Within GGA-PBEsol, HfZrAl2N4 (space group P2/m) (remark: doubtful: it includes the strain energy of another functional's geometry) is found to have a ΔE_mix vs. P-3m1 ZrAlN2 and P-3m1 HfAlN2 of -1.623 meV atom⁻¹.